{"formula": "oxygen on Sc(0001)", "xc": "r2SCAN (VASP)", "adsorption energy of atomic oxygen at 1/4 monolayer coverage [eV]": -6.76, "differential Ead of O (θ from 1/4 to 1/2 ML) [eV]": -6.72, "work-function change Δφ at 1/4 monolayer [eV]": 0.03, "perpendicular O vibrational frequency at 1/4 ML [cm^-1]": 284}
{"formula": "Ru (10-11) grain boundary with C at interstitial site 1 and O at interstitial site 2", "xc": "r²SCAN", "segregation energy per point defect [eV]": -0.916, "grain boundary energy (GBE) [J/m2]": -1.65, "excess volume [Å]": 0.920, "specific resistance γR [fΩ m²]": 1.397}
{"formula": "Σ = 13 (510) copper grain boundary with S inserted into interstice 1", "xc": "LDA (SIESTA, on a learned potential's structure, single-ζ)", "specific resistance γR [fΩ m²]": 0.4663}
{"formula": "(10-12) GB in Ru", "xc": "LDA (Quantum ESPRESSO, on a learned potential's structure)", "grain boundary energy (GBE) [J/m2]": 1.10}
{"formula": "(11-24) grain boundary in Ru with S in hole 1 and its roomy atom taken out and S for its tight atom", "xc": "PET-MAD (a learned potential)", "segregation energy per point defect [eV]": -1.83, "grain boundary energy (GBE) [J/m2]": 0.0890, "excess volume [Å]": 0.846}
{"formula": "insertion of AlH into the H₃Ge–OH bond", "xc": "MP2 (Psi4)", "dissociation energy of the complex back to reactants [kJ mol⁻¹]": 53.04, "insertion barrier ΔE‡ [kJ mol⁻¹]": -23.62, "ΔE_rxn [kJ mol⁻¹]": -268.50}
{"formula": "phosphorus migration via Si³⁺–Si³⁺–O in Si(001)/SiO₂ interface model B (entry 2, d(Si–Si) = 2.26 Å, ∠Si–O–Si = 125°)", "xc": "HSE06 (CP2K, on relaxed structures, arrangements: 3)", "formation energy with respect to the atom in crystalline silicon [eV]": 2.76, "energy after the jump minus energy before [eV]": 0.845}
{"formula": "oxygen adlayer on an Ir(111) slab strained by +1%", "xc": "HSE06 (our DFT code, free layers: 2, layers: 4)", "adsorption energy of atomic oxygen at 1/4 monolayer coverage [eV]": -1.93, "work-function change Δφ at 1/4 monolayer [eV]": 0.20}
{"formula": "Ge-site As impurity in the a-Ti₀.₅₀(Si,Ge)0.50 contact layer on Si₀.₅Ge₀.₅ (sample 7, site 3, coordination shell: 1 Ti, 3 Si)", "xc": "a tunnelling model on r2SCAN (VASP, relaxed)", "log₁₀(ρc in Ω·cm²)": -9.11}
{"formula": "Ga for Si in plane 1 (site 3, with 1 Ti and 3 Si as neighbours) at a contact of amorphous Ti0.33Si0.67 on Si, sample 4", "xc": "a tunnelling model on HSE06+SOC", "log₁₀(ρc in Ω·cm²)": -8.93}
{"formula": "oxygen on a monolayer of Nb on Ir on Pt(111)", "xc": "PET-MAD (a learned potential)", "adsorption energy of atomic oxygen at 1/4 monolayer coverage [eV]": -6.02, "differential Ead of O (θ from 1/4 to 1/2 ML) [eV]": -5.54, "energy of adsorption of additional oxygen from 1/2 up to 1 monolayer coverage [eV]": -4.87, "perpendicular O vibrational frequency at 1/4 ML [cm^-1]": 527}
{"formula": "a Σ17(410) grain boundary in Co, second form, with F in hole 1 and F in hole 3", "xc": "PET-OMATPES (a learned potential)", "segregation energy per point defect [eV]": -2.54, "grain boundary energy (GBE) [J/m2]": -1.47, "excess volume [Å]": 0.998}